{"compound": "ordered Ge0.25Si0.75", "space_group": "P3m1, trigonal", "system": "-1% biaxial strain in the (10-10) plane", "method": "Tersoff (force field)", "cell volume per atom [Å^3/atom]": 20.4}
{"compound": "hcp Lu", "method": "PBE+SOC", "average DOS within approximately ±0.2 eV of the Fermi level [states/eV per atom]": 1.646, "avg. Fermi velocity vF [10⁵ m/s]": 2.962}
{"compound": "NOSb", "space_group": "P2_1/c, monoclinic", "method": "PET-OMat-S (machine-learned potential)", "cell volume per atom [Å^3/atom]": 12.2}
{"compound": "hexagonal Si2W", "space_group": "P6_222, hexagonal", "system": "-2% biaxial strain in the (11-20) plane", "method": "WC", "computed band gap [eV]": 0.00, "observed": "Si2W (hexagonal, P6222): band gap = 0.4 eV (film, from temperature dependence of resistivity, resistivity versus temperature)"}